Computed values

## a-InGaZnO4 model prepared by cooling at 270 K/ps, In atom (bonded to 5 O and 1 H; to 6 O without the defect; 1.97 Å from the defect) at an O vacancy holding one H (charge +1; as H on metal; the missing O was bonded to 2 In and 2 Ga; nearest metals Ga at 1.8 Å, In at 2.1 Å, Ga at 2.3 Å, In at 2.5 Å and In at 3.6 Å)
HSE06 on r2SCAN geometries results
remark: such values missed their lab check, which had only other elements; a learned potential made the glass
quadrupole coupling constant C_Q of ¹¹⁵In: 112 MHz